- Bi₄AsO₄Br (No. 12), uniaxially strained by -3% along [100]: MS2 (remark: doubtful: the gap is so narrow that the bands may be crossed or inverted) computed smallest direct gap 0.130 eV